Computed values

GGA-PBEsol run on Sr-Au-In compound SrAu4In (space group F-43m), K_Sr, doped with 12.5% potassium finished: near-Fermi-level density of states (DOS, window half-width ≈ 0.4 eV) = 0.491 states/eV per atom
HSE06 run on Mg8Ag2In (space group Imm2), Cd substituting for In, 1 in 4 finished: near-Fermi-level density of states (DOS, window half-width ≈ 0.4 eV) = 0.275 states/eV per atom